Crystal & Symmetry & System & Functional & Remark & Result \\
\hline
RbK2P & Fm-3m & (110) surface, 8.4 Å film & r2SCAN+SOC & - & calculated smallest direct gap 0.438 eV \\
AlInSc₂N₄ & P4mm & (110) surface plane, 4.5 Å thick & HISS & - & calculated smallest direct gap 3.057 eV \\
Zn₆RhY₂ & P3̄m1 & (112̄0) surface plane, 5.6 Å thick & HSE12s & doubtful: it includes the strain energy of another functional's geometry & E_surf 1.17 J/m² \\
germanium disulphide & Fdd2 & Se_Ge defect (site 1 of 2), 1/12 substitution & r2SCAN & doubtful: it relaxed to a cell whose proportions differ from the given one's by over 8% & substitutional energy 2.80 eV \\
Zn₂Pd₂Ca & I4/mmm & - & BEEF-vdW & - & electronic density of states near the Fermi level (within about 0.2 eV) 0.345 states/eV per atom \\
Zn₃BeSe₄ & R3m & (112̄0) surface plane, 3.9 Å thick & HISS & - & ionization potential 6.93 eV \\
Cu₂Pt₂Y & I4/mmm & Pt_Cu× defect, periodic cell with 25 atoms & r2SCAN & - & mean outward displacement of first-shell atoms from the defect site 0.051 Å; maximum host-atom displacement 0.115 Å \\
Mn3CoSi & P213 & (001) surface, 6.0 Å film & PBEsol+DMFT & - & largest lasting magnetic moment of any d shell in the paramagnetic regime 3.584 μ_B; maximum short-time (τ = 0) d-shell moment 3.722 μ_B \\
ZnIn2GeN4 & I-42m & (100) surface, 11.9 Å film & HISS & - & calculated VBM–CBM gap 0.69 eV \\
Zn₂CuIrBa₄ & P6̄m2 & (112̄0) surface plane, 4.4 Å thick & r2SCAN & - & E_surf 0.47 J/m² \\
AlV₂Ti₂N₃ & P6₃/mmc & - & HSE06 & - & electronic density of states near the Fermi level (within about 0.4 eV) 0.381 states/eV per atom \\
WNi3Zn2 & P4/mmm & (110) surface, 11.3 Å film & HSE06 & - & calculated VBM–CBM gap 0.00 eV \\